Computed values

crystal & symmetry & method & formation energy per atom [eV per atom] \\
\hline
NiHf2N2 & I4/mmm & DFT (r2SCAN) & -1.56 \\
Pd7Ge2Bi & I4/mmm & DFT (r2SCAN) & -0.39 \\
tetragonal Ca$_5$Ga$_2$Sb & I4/mcm, tetragonal & DFT (r2SCAN) & -0.69 \\
AgV2O6 & P-1 & DFT (r2SCAN) & -1.99 \\
Nb6AuIn & Pm-3 & DFT (r2SCAN) & -0.08 \\
Ca2ZnIn & Fm-3m & DFT (r2SCAN) & -0.41 \\
Fe11TiO16 & Pnnm & r²SCAN+U & -1.80 \\
monoclinic LiCuP$_4$O$_{12}$ & Cc, monoclinic & DFT (r2SCAN) & -2.04 \\
orthorhombic CsMnSbS$_3$ & Cmcm, orthorhombic & r²SCAN+rVV10 & -0.90 \\
hexagonal LaNiGe & P-6m2, hexagonal & DFT (r2SCAN) & -0.74 \\
monoclinic Rh$_4$IrCu & C2/m, monoclinic & DFT (r2SCAN) & 0.06 \\
monoclinic KNa$_4$F$_5$ & C2/m, monoclinic & DFT (r2SCAN) & -2.91 \\
orthorhombic Mo$_2$IrPt & Pmm2, orthorhombic & DFT (r2SCAN) & -0.35 \\
tetragonal YCu$_8$Ga$_4$ & I4/mmm, tetragonal & DFT (r2SCAN) & -0.20 \\
monoclinic Rb$_2$UAs$_2$S$_6$ & C2/m, monoclinic & r²SCAN+rVV10 & -0.96 \\
triclinic Mn$_3$Fe$_2$Sn(PO$_4$)$_6$ & P1, triclinic & r²SCAN+U & -2.23 \\
monoclinic Sc$_6$P$_2$SeS$_3$ & C2/m, monoclinic & DFT (r2SCAN) & -1.97 \\
tetragonal SrIrGa$_6$ & P4/mmm, tetragonal & DFT (r2SCAN) & -0.47 \\
triclinic NaMnVS$_3$ & P-1, triclinic & DFT (r2SCAN) & -1.17 \\
triclinic KCe(SO$_4$)$_2$ & P-1, triclinic & r²SCAN+U & -2.38 \\
CsTlSiSe3 & P-1 & r²SCAN+rVV10 & -0.88 \\
Pa2ZnAl3 & P63/mmc & DFT (r2SCAN) & -0.30 \\
tetragonal Ta$_8$Al & I4/mmm, tetragonal & DFT (r2SCAN) & -0.05 \\
monoclinic La$_6$SnP$_2$Se$_3$ & C2/m, monoclinic & r²SCAN+rVV10 & -1.93 \\
tetragonal Rb$_3$Hg$_2$Cl$_2$F$_5$ & I4/mmm, tetragonal & DFT (r2SCAN) & -2.10 \\
trigonal Rb$_3$Ca$_2$CdF$_9$ & P-3m1, trigonal & DFT (r2SCAN) & -3.38 \\
orthorhombic Ba$_3$SrGa$_2$ & Pmc2$_1$, orthorhombic & DFT (r2SCAN) & -0.30 \\
triclinic C$_{14}$H$_{28}$Cu$_2$O$_{20}$ & P-1, triclinic & r²SCAN+rVV10 & -0.80 \\
rhombohedral SrRhZnIn & R3m, rhombohedral & DFT (r2SCAN) & -0.44 \\
monoclinic VNiIr & Cm, monoclinic & DFT (r2SCAN) & -0.39 \\
triclinic K$_4$NpO$_5$ & P-1, triclinic & DFT (r2SCAN) & -2.37 \\
monoclinic Sr$_4$PdGa & C2/c, monoclinic & DFT (r2SCAN) & -0.36 \\